First-principles data

| compound | symmetry | system | method | volume [Å³/atom] |
|---|---|---|---|---|
| KCN5O2 | Cc | -1% equibiaxial strain in (001) | PBEsol | 13.9 |